Computed values

We ran PBEsol + Landauer transport on the hcp Ru(0001) / Zr-terminated CuAl2-type Zr2Si(110) junction (from bottom to top, interface supercell of 4:1 surface cells, strain no more than 1%, close-packed rows 27° off those of the crystal before) (remark: the same calculation in r2SCAN missed its lab check on sharp joins of pure metals; an idealized interface) and found that its specific resistance is 4.36 fΩ m², its mean electron reflection probability (incident from the lower Ru) is 90.5 %, its mean electron reflection probability (incident from the upper Zr2Si) is 49.7 % and its Landauer conductance per area is 0.1608 ×10¹⁵ S/m².
We ran PBE0-D3(BJ) on the gas-phase reaction BF2Cl → BF2 + Cl and found that its B-Cl distance to the leaving ligand in the reactant is 1.740 Å, its total Wiberg-Mayer bond order to the leaving ligand is 1.20, its relaxed force constant of the bond that breaks is 381 N/m, its Bader charge on the leaving ligand in the reactant is -0.70 e and its electronic dissociation energy to unrelaxed fragments is 512 kJ/mol.
When the reaction [C6H6N]* + TiCl4 → Cl* + [C6H6N]TiCl3 at a full inhibitor layer of aniline (bound by aniline + OH* → C6H6N* + H2O; 2.7 per nm²) on a-TiO2 with a surface OH coverage of 4.1 per nm² (supercell area 1.46 nm², p_gas = 10 Pa) is calculated with transition-state theory on optB88-vdW//r2SCAN+rVV10 (remark: not checked against measurements; a lower path may exist; from a constrained structure, not a true saddle; in the adsorbed product the ligand only bridges to the surface; one patch of a glass that a learned potential made; the products lie above the transition state; the top may be a constrained point on the way into the layer; with estimated vibrations), the log10 of the net rate per site in s⁻¹, ignoring competing reactions (150 °C) is -7.0, the log10 of the net rate per site in s⁻¹, ignoring competing reactions (250 °C) is -2.2 and the log10 of the net rate per site in s⁻¹, ignoring competing reactions (350 °C) is 0.9.
When the Co(C2H4)⁻ + C2H4 channel of dissociative attachment to Co(C2H4)2 in the gas phase is calculated with PBE0-D3(BJ)//ωB97X-D3(BJ) (remark: not checked against measurements; a ground state's spin is unsure), the thermochemical threshold energy at 0 K is 1.33 eV.
When gaseous AlH(nPr) (name: hydrido(propyl)aluminium) is calculated with ωB97M-V//ωB97X-D3(BJ), the Al 3p share of the extra electron's orbital in the relaxed anion is 47 %, the Al 3s share of the extra electron's orbital in the relaxed anion is 30 %, the H 1s share of the extra electron's orbital in the relaxed anion is 8 %, the C 2p share of the extra electron's orbital in the relaxed anion is 8 %, the share of the extra electron's orbital in the relaxed anion that lies outside the free atoms' occupied shells is 5 % and the root-mean-square radius of the extra electron's orbital in the relaxed anion is 2.1 Å.
We ran r2SCAN ΔSCF on r2SCAN+rVV10 geometries on a C atom (in a molecule with no bond to the surface; bonded to 3 H and C) of intact adsorbed EtOH on OH-terminated α-cristobalite SiO2(101) bearing 4.9 single Si–OH groups per square nanometer (surface coverage 0.61 nm⁻²) (remark: its lab check passed, but had no case like this) and found that its core-level C 1s binding energy (from the vacuum level of the adsorbate-free surface, calibrated to one measured line) is 290.92 eV.
We ran DFT-PBEsol on V_ScV_Si in ScSi (space group Cmcm) (remark: not checked against measurements) and found that its binding energy (positive if they attract) (Si vacancy and Sc vacancy) is 0.82 eV.
When an In atom (bonded to 5 O; 3.94 Å from the defect) at an O vacancy (charge 0; the missing O was bonded to 1 In, 2 Ga and 1 Zn; nearest metals Ga at 1.6 Å, In at 1.7 Å, Ga at 2.5 Å, Zn at 2.6 Å and In at 3.8 Å) in amorphous In-Ga-Zn oxide (In:Ga:Zn = 1:2:1) is calculated with HSE06 on r2SCAN geometries (remark: such values missed their lab check, which had only other elements; a learned potential made the glass), the quadrupole coupling C_Q of ¹¹⁵In is 322 MHz.